crystal  space group  case  functional  remark  result
ordered In0.25Ga0.5Al0.25P  #38  -  r2SCAN  -  lattice parameter a 3.932 Å; b lattice parameter 7.871 Å; lattice constant c 22.30 Å
Sn5Ge2Si5  Pm  Bi substituting for Sn (next to 1 Ge and 3 Sn), 1 in 10  r2SCAN  -  lattice parameter a 7.352 Å; b lattice parameter 4.210 Å; lattice constant c 10.37 Å; mean distance between the dopant and its 4 nearest neighbours 2.821 Å; ΔV_atom/V_atom 1.105 %
Ni3CuAl4  Pmmm  Zn substituting for Al (next to 8 Ni), 1 in 16  LDA  -  density of states N(E) averaged over approximately EF ± 0.4 eV 0.340 states/eV per atom
Ga4Ir2RuSr  #166  gold replacing ruthenium, 1/4 substitution  r2SCAN  -  substitution energy 1.0 eV
NiAgCu2  P4/mmm  neutral Cu vacancy, 32-atom cell  r2SCAN  -  average outward displacement of the defect's nearest neighbors -0.036 Å; maximum atomic displacement in the host lattice 0.117 Å
Al2Cu2NiPtTi2  #115  tungsten replacing titanium, 1/8 substitution  PBEsol  -  substitution energy 2.0 eV
Cu2AgY5  #140  neutral carbon interstitial, 32-atom cell, μi = μi(pure element)  OFR2  doubtful: it includes the strain energy of another functional's geometry  E_form -0.4 eV
ThCs2I6  #164  (0001) face, 13.7 Å thick film  MACE-MPA-0 (machine-learned potential)  -  surface energy σ 0.0 J m-2